DFT results

anatase TiO2 (space group I41/amd), vacancy of Ti, net spin 1 μB at charge -1 and 0 μB at charge -2, in a metastable form at charge -2 / DD-r2SCAN + one-dimensional multiphonon theory with HSE06 coupling (remark: one charge is never the lowest (negative U); such values missed their lab check badly, and real capture can be far faster) / σ_n (direct multiphonon, 300 K, q = -1) 2.4e-16 cm²
bixbyite indium sesquioxide (space group Ia3̄), magnesium–vacancy complex (Mg(In)–v(In)), at In sites with 6 O neighbors (average 2.18 Å) and 6 O neighbors (average 2.19 Å), spin moment 3 μB in the +1 charge state and 2 μB in the 0 charge state / DD-r2SCAN + one-dimensional multiphonon theory with HSE06 coupling (remark: the same atoms are lower as another defect; the carrier changes its orbital on the way; from an extrapolated curve; other routes probably dominate; such values missed their lab check badly, and real capture can be far faster) / σ_n (direct multiphonon, 300 K, q = +1) 1.9e-17 cm²